DFT results

compound	space group	case	method	remark	result
cubic In2O3	-	In-site Co, In sublattice position coordinated by 6 O atoms, mean separation 2.18 Å, total spin magnetization 4 μB (charge state 0), 3 μB (charge state -1)	DFT-r2SCAN	the spin is unsure; a lower electronic state was found; one charge would lose its carrier to a band; the host also self-traps holes; such energies were too low in their lab check	vertical emission energy for radiative hole capture at charge state -1 1.04 eV
Si2H6 adsorbed on Si-terminated Mo3Si(110) precovered with 8.9 Cl per nm²	-	1.35 nm² cell	optB88-vdW//rev-vdW-DF2	the same calculation in rev-vdW-DF2 missed its lab check on clean surfaces; an adsorbed state may be short-lived	adsorption energy ΔE_ads (exothermic negative) -0.34 eV
product complex of the gas-phase reaction Hf(MeCp)2(CH3)2 + SiH(NH2)3 → HfH(MeCp)(CH3)2 + Si(NH2)3(cyclo[C(CH3)CHCHCHCH])	-	singlet; second reactant: a molecular model of a hydride on nitride; surface modeled: silicon nitride	ωB97M-V//ωB97X-D3(BJ)	not checked against measurements	enthalpy minus the summed enthalpies of the isolated reactants, all at 298 K 87.3 kJ mol⁻¹
alpha-quartz SiO2	-	Si-site C next to interstitial K, charge 0, spin 1/2, about C1 symmetry, nucleus: K with 7 O at 2.35 to 2.80 Å and 1 C at 3.04 Å, part of the defect, 3.04 Å from the atom with the most spin	r²SCAN on HSE06 geometries	-	quadrupole coupling constant CQ of ³⁹K -5.89 MHz; Voronoi spin population of the atom 0.004 electrons
argutite (GeO2)	-	Ge-site Hg, charge -1, spin 1/2, about D2h symmetry, nucleus: O with 2 Ge at 1.78 Å and 1 Hg at 2.15 Å, 2.15 Å from the atom with the most spin, mean of 2 alike	DFT-HSE06	-	isotropic ¹⁷O HFCC 14.5 MHz; A_dip(¹⁷O) (A∥ = A_iso + 2A_dip) 0.48 MHz; e²qQ/h for ¹⁷O 6.78 MHz; electric field gradient asymmetry parameter 0.86; Voronoi spin population of the atom -0.009 electrons; l = 0 projected spin population in the atom's PAW sphere -0.002 electrons
fluorinated monoclinic HfO2(-111), with 18.3 F per nm²	-	reaction Hf(CF3COO)* + 3 F* → Hf vacancy + HfF3(CF3COO)(g) at a top Hf atom (originally bonded to 6 F; already out on the surface, 6.3 Å from its lattice site), in a rebuilt form of the surface, 1.31 nm² cell	r²SCAN+rVV10	not checked against measurements; the surface has many rebuilt forms, and lower ones may exist; the surface is metastable, as it has a lower form	desorption energy (E_des) of the etch product 3.21 eV
wurtzite GaN	P63mc	Zn on Ga's site next to interstitial F, charge 0, atom: N with 1 F at 1.53 Å and 3 Ga at 1.94 to 2.00 Å, 1.5 Å from the defect	DFT-r2SCAN	-	ground-state partial charge on nitrogen from Bader analysis -0.83 e; change in N Bader charge relative to the perfect crystal 0.78 e
the reaction WO2(C2H5)Cl* → WO2Cl* + C2H5* on W(110)	-	-	optB88-vdW//rev-vdW-DF2	the same calculation in rev-vdW-DF2 missed its lab check	activation energy (Ea) relative to the adsorbed reactant state 0.69 eV
amorphous Si3N4 with 4.3 NH2 and 4.3 NH per nm²	-	band of the antisymmetric N-H stretch of hydrogen-bonded NH2 bonded to Si (one mode per cell) at the reacting site before the step N-H* + HfCl4 → N-HfCl3* + HCl, 1.2 nm² cell	DFT-PBEsol	such values missed their lab check in r2SCAN+rVV10; one small patch, and a learned potential made the glass	harmonic vibrational wavenumber ν̃ 3540 cm⁻¹
sphalerite (ZnS)	-	Zn-site Al next to a missing Zn atom, most stable configuration on the diffusion path	DFT-PBEsol	not checked against measurements	minimum eigenvalue of the elastic dipole tensor P(q = -1), electron chemical potential at the VBM (positive for a defect that expands the host) -5.4 eV; elastic dipole P_mid (intermediate eigenvalue, positive for outward expansion of the crystal), charge -1, EF = VBM -5.3 eV; maximum eigenvalue of the elastic dipole tensor Pij for q = -1 and EF = E_VBM (positive = expansive) -4.9 eV
amorphous mixed oxide of indium, gallium and zinc in the atomic proportions 2:1:1	-	O atom (bonded to 3 In and 1 Zn; 2.71 Å from the defect) at an O vacancy with one H 2.3 Å away (charge -1; as H on metal; the missing O was bonded to 1 In, 1 Ga and 1 Zn; the metals nearest to the vacant site are Ga at 1.6 Å, In at 1.8 Å, Zn at 2.6 Å, Zn at 2.9 Å and Ga at 3.4 Å)	DFT-r2SCAN	such values missed their lab check; a learned potential made the glass; metals trap two of the electrons, and in HSE06 such forms are almost never as stable as charge +1	¹⁷O quadrupole coupling constant (C_Q) 1.15 MHz; quadrupolar asymmetry parameter ηQ 0.42
NbBr5 adsorbed on Si-terminated NbSi2(10-12) precovered with 6.5 Br per nm²	-	1.53 nm² cell	r²SCAN+rVV10//rev-vdW-DF2	the same calculation in rev-vdW-DF2 missed its lab check on clean surfaces; the surface itself rearranges	adsorption energy ΔE_ads (exothermic negative) -0.60 eV
ordered In0.125Al0.875N	Cm	Al-site Pd, alloy with ordered site occupancy, 2a crystallographic site with 4 adjacent nitrogen atoms, 1.91 Å away on average	r²SCAN with HSE06 band edges	less sure for a partly filled d or f shell; the host's gap may be too narrow	charge-state transition level (+1/0) referenced to the VBM 1.19 eV; charge-state transition level (+1/0) under the CBM 3.34 eV; charge-state transition level (0/-1) referenced to the VBM 2.40 eV; charge-state transition level (0/-1) under the CBM 2.13 eV; charge-state transition level (-1/-2) referenced to the VBM 3.38 eV; charge-state transition level (-1/-2) under the CBM 1.15 eV
O vacancy in the near-interface region of SiO2 on polar-face Al0.25Ga0.75N	-	1.4 Å into the amorphous SiO2 from interface 1, the metal face, (0001), of Al0.25Ga0.75N against SiO2, total charge +1, reaction: H in the O vacancy → the vacancy + H on a nearby anion	r²SCAN + harmonic transition-state theory	one path at one site in one model; the products have a lower arrangement; only H's modes are counted; no tunnelling; not checked against measurements	H/D KIE for the reverse step at 125 °C 4.3; H/D KIE for the reverse step at 400 °C 2.5
elementary step SiH2I2* → SiH2I* + I* on CoSi(100) (Co/Si termination, Cl precoverage 8.5 nm⁻²)	-	in-plane cell area 1.17 nm²	optB88-vdW//rev-vdW-DF2	not checked against measurements; the surface itself rearranges; it may split as it lands; the layer rearranges into a higher form than its reference, and a lower one may exist	reaction energy with each species adsorbed separately 1.71 eV
reconstructed a-Al2O3 surface with F	-	one impact of a neutral 25 eV Ar atom, impinging along the normal, 0.1 Å off the middle of the widest gap between top atoms, lateral distances 0.39 Å to Al sitting 1.4 Å below the top and 1.55 Å to O sitting 0.9 Å below the top, 0 K slab, when the force on the projectile peaks	PBEsol on r²SCAN geometries	not checked against measurements; one trajectory, not a mean; a learned potential made the glass	E_pot relative to the resting slab plus the isolated projectile 13.01 eV